PET-OMAD-S (machine-learned potential) run on W6Ag [Fmmm] finished: E_f = 0.17 eV/atom